Computed values

(10-11)-oriented AgPt2Sc4 surface in No. 166, 7.9 Å slab | SevenNet-0 (machine-learned potential) | surface energy γ 1.06 J m-2
(110)-oriented CuNi8 surface in No. 139, 20.8 Å slab | r2SCAN | surface energy γ 2.55 J m-2
TiSn2 in Fddd, (010) surface, 4.8 Å film | HSE06 (remark: doubtful: it includes the strain energy of another functional's geometry) | surface energy γ 0.89 J m-2
(110)-oriented ordered Mg1.5Zn1.5Ga surface in No. 63, 7.7 Å slab | N12 (remark: doubtful: it includes the strain energy of another functional's geometry) | surface energy γ 0.83 J m-2
(101)-oriented Pt2Rh surface in No. 141, 7.6 Å slab | r2SCAN+SOC (remark: doubtful: it includes the strain energy of another functional's geometry) | surface energy γ 2.35 J m-2
(100)-oriented Cu2Si2Yb surface in No. 139, 5.9 Å slab | HISS (remark: doubtful: it includes the strain energy of another functional's geometry) | surface energy γ 1.45 J m-2
(10-11)-oriented GaO3Si surface in No. 162, 10.1 Å slab | r2SCAN | surface energy γ 1.25 J m-2
Mg2LaSnGe in I4mm, (100) surface, 11.0 Å film | PBEsol | surface energy γ 1.07 J m-2